Computed values

RPBE//r2SCAN+rVV10 gives the reaction Ga* + F* + HCl(g) → GaCl* + HF(g) at a top Ga atom (originally bonded to 6 F) on GaF$_3$ (01$\bar{1}$2) facet at its site of sixfold coordination (2.01 nm² surface cell) (remark: not checked against measurements) a reaction energy of the ligand's uptake of -0.12 eV.
r2SCAN + Boltzmann transport with a constant mean free path predicts that V$_3$B$_4$ (space group Immm) (r2SCAN-relaxed structure, a < b < c) (remark: not checked against measurements) has a three-axis average of the transverse orbital MR at a field-mean free path product of 100 T nm of 1.3 %, a three-axis average of the transverse orbital MR at a field-mean free path product of 1000 T nm of 34 %, a longitudinal orbital MR ratio [ρ(B) − ρ(0)]/ρ(0) at Bℓ = 100 T nm, three-axis mean of 0.74 % and a longitudinal orbital MR ratio [ρ(B) − ρ(0)]/ρ(0) at Bℓ = 1000 T nm, three-axis mean of 17 %.
r2SCAN-D4/SMD//B3LYP-D4 gives the breaking of the silicon–hydrogen bond of Si(OSiH$_3$)$_3$-H, a cluster mimicking the native oxide of silicon, by H$_3$PO$_4$ in water (plus 3 explicit H2O, etchant conc. 1 M, proceeding associatively) (remark: this method missed its lab check) a ΔG(separated reactants → reactant complex) at 25 °C of 33.7 kJ mol⁻¹, a ΔG of the adduct intermediate with respect to the separate reactants at 25 °C of 58.7 kJ mol⁻¹, a free energy of the second transition state (Si–H bond breaking and hydrogen transfer) with respect to the isolated reactants at 25 °C of 87.0 kJ mol⁻¹ and a relative Gibbs energy of the post-reaction complex (25 °C, separated reactants as zero) of -72.5 kJ mol⁻¹.
ωB97M-V/SMD//B3LYP-D4 with no outer waters gives the aqueous species In(C$_2$H$_7$NO)(H$_2$O)$_4$³⁺ (octahedral, singlet, ligand bound by 1 alcohol OH and 1 amine N, protonated at coordinated alcohol O; ligand, in any protonation state: ethanolamine) a Wiberg bond index (WBI) for In–N(amine) of 0.41, a Wiberg bond order from In to the ligand's alcohol OH of 0.29, a lowest In–O(H2O) WBI of 0.31 and a largest In–O(water) Wiberg bond index of 0.33.